Computed values

crystal & symmetry & theory & result \\
\hline
Fe3(OH)9·H2O & P21 & r2SCAN+U+rVV10 & largest atomic magnetic moment 4.03 μB; saturation magnetization 0.00 T; energy of the lowest non-ferromagnetic order relative to the ferromagnetic state -126.1 meV per magnetic atom \\
SrZn2MoN4 & Pna21 & r²SCAN & crystal density 5.41 g/cc; decomposition energy (negative if stable) 90 meV per atom; E_coh per atom 4.21 eV/atom \\
Ti3RuGa2Ge3 & I4mm & r²SCAN & crystal density 7.22 g/cc; decomposition energy (negative if stable) 322 meV per atom; E_coh per atom 4.45 eV/atom; Fermi-level density of states 0.67 per eV per atom \\
Fe6Ca2O11 & R-3m, no. 166 & r²SCAN & largest atomic magnetic moment 3.44 μB; saturation magnetization 0.00 T; energy of the lowest non-ferromagnetic order relative to the ferromagnetic state -415 meV per magnetic atom \\